Ta₃NbC₄ (C2/c); GGA-PBE; electronic DOS in a window of about ±0.4 eV centered on the Fermi energy: 0.334 states/eV per atom; energy per atom referenced to the C2/m-ordered phase with 42% unlike pairs: 0.065 meV atom⁻¹
MoWO5 (Amm2); GGA-PBEsol; electronic DOS in a window of about ±0.4 eV centered on the Fermi energy: 0.319 states/eV per atom
hollandite-type KIr₄O₈ (I4/m), -3% (001) biaxial strain, out-of-plane dimension fixed; GGA-PBE; electronic DOS in a window of about ±0.4 eV centered on the Fermi energy: 0.499 states/eV per atom; mean biaxial stress (tension positive): -7.772 GPa
AuSn2 (Pbca), +1.5% biaxial strain in the (001) plane, other dimensions held; SCAN; electronic DOS in a window of about ±0.4 eV centered on the Fermi energy: 0.370 states/eV per atom
Co₃Cu₄Al₅ (Cmm2); GGA-PBEsol; electronic DOS in a window of about ±0.4 eV centered on the Fermi energy: 0.550 states/eV per atom; degree of spin polarisation around E_F: -25.90 %; maximum local spin moment: 1.244 μB
Si8C5Ge3 (Cm), -2.4% uniaxial strain along [001]; GGA-PBEsol; electronic DOS in a window of about ±0.4 eV centered on the Fermi energy: 0.109 states/eV per atom; strain-induced change in total energy: 4.699 meV atom⁻¹; uniaxial stress (tension positive): -4.731 GPa
Ni₁₁Ge₂Te₄ (P4mm); rVV10; electronic DOS in a window of about ±0.4 eV centered on the Fermi energy: 0.730 states/eV per atom
Ba₃HfPb₂O₉ (P4/mmm); vdW-DF (remark: doubtful); electronic DOS in a window of about ±0.4 eV centered on the Fermi energy: 0.059 states/eV per atom
LaSc₆AlN₈ (Pmm2); GGA-PBE; electronic DOS in a window of about ±0.4 eV centered on the Fermi energy: 0.054 states/eV per atom
TiNi₄As₂ (P4₂/mnm), +3% [110] uniaxial strain, lateral dimensions fixed; GGA-PBEsol; electronic DOS in a window of about ±0.4 eV centered on the Fermi energy: 0.840 states/eV per atom; strain-induced change in total energy: 8.473 meV atom⁻¹; uniaxial stress (tension positive): 7.127 GPa
CrTiNbN₃ (P3̄m1), +2.4% strain applied along the [0001] axis; rSCAN; electronic DOS in a window of about ±0.4 eV centered on the Fermi energy: 0.404 states/eV per atom; degree of spin polarisation around E_F: 3.22 %; maximum local spin moment: 2.592 μB
AuPdSn2 (P-31m); rSCAN (remark: doubtful); electronic DOS in a window of about ±0.4 eV centered on the Fermi energy: 0.337 states/eV per atom
ZrVSe₄ (Pc); PW91; electronic DOS in a window of about ±0.4 eV centered on the Fermi energy: 0.360 states/eV per atom; degree of spin polarisation around E_F: 71.72 %; maximum local spin moment: 1.253 μB
TaSiC₂ (P3m1), biaxially strained by +1% in the (101̄0) plane; GGA-PBE; electronic DOS in a window of about ±0.4 eV centered on the Fermi energy: 0.330 states/eV per atom; strain-induced change in total energy: 2.930 meV atom⁻¹; mean biaxial stress (tension positive): 4.144 GPa
Ru₁₁Mo (Pmm2); GGA-PBE; electronic DOS in a window of about ±0.4 eV centered on the Fermi energy: 0.861 states/eV per atom
Ti2TaC2Si (P63mc), +2.25% biaxial strain in the (0001) plane; GGA-PBE; electronic DOS in a window of about ±0.4 eV centered on the Fermi energy: 0.357 states/eV per atom; mean biaxial stress (tension positive): 6.684 GPa